First-principles data

Within GGA-PBEsol, tetragonal Mo₂TcSi (P4₂/n, tetragonal) is found to have a bulk modulus B of 260 GPa.
monoclinic arsenic monoxide (P2₁/c, monoclinic) was studied in r²SCAN+rVV10, where its bulk modulus B equals 28 GPa.
Ti3PdPt3AlGe4 (R3m) was studied in r2SCAN meta-GGA, where its bulk modulus B equals 154 GPa.
Within r2SCAN meta-GGA, tetragonal MnFeOsIr₂ (I4mm, tetragonal) is found to have a bulk modulus B of 229 GPa.